First-principles data

Formula & Case & Functional & Remark & Result \\
\hline
silicon-I & V$_\text{Si}$-S$_\text{Si}$, charge -1, spin 1/2, about Cs symmetry, nucleus: Si with 4 Si at 2.37 to 2.43 Å, 2.43 Å from the atom with the most spin, mean of 2 alike & HSE06 & sensitive to the k-mesh; rough, as it's sensitive to the k-mesh; the isotropic part lacks core polarization & ²⁹Si Fermi contact term -61.5 MHz; silicon-29 dipolar hyperfine coupling constant (A∥ − A$_{iso}$)/2 -6.04 MHz \\
non-polar orthorhombic HfO$_{2}$ (space group Pbcn) co-doped with 3.12 cat.% Gd and 3.12 cat.% Ta & stress-free, one quasi-random Hf30GdTaO64 cell & r2SCAN & not checked against measurements & relative energy with respect to the ferroelectric Pca2_1 phase 17.1 meV per formula unit \\
wurtzite gallium(III) nitride & Cr$_\text{Ga}$, charge +1, spin 1, about C3v symmetry, nucleus: Cr with 4 N at 1.87 to 1.88 Å, part of the defect and with the most spin & r2SCAN on HSE06 geometries & - & Voronoi spin population of the atom 1.940 electrons \\
NH$_{2}$ adsorbed on the Ir(111) surface with 3.1 preadsorbed acetylacetonate ligands per nm² & 1.61 nm² cell, acac: acetylacetonate & rev-vdW-DF2 & the layer rearranges into a lower form than its reference; the layer has a lower arrangement that the search missed; the search may have missed a lower arrangement of the layer & Bader net charge Q$_{ads}$ -0.24 e; work function shift upon adsorption -0.25 eV; largest harmonic frequency of the adsorbed species 3414 cm^-1 \\